Simulation summary

A surface Al atom (bonded to 3 O, and to O of the adsorbate; 0.3 Å above the adsorbate-free surface's top heavy atom) beside intact adsorbed COS on pristine α-Al2O3(0001) (at a coverage of 0.73/nm²) was studied in r2SCAN+rVV10, where its shortest Al–O bond length equals 1.72 Å, its maximum Al–O bond length equals 1.74 Å and its Al(surface)-O(adsorbate) bond distance equals 1.95 Å.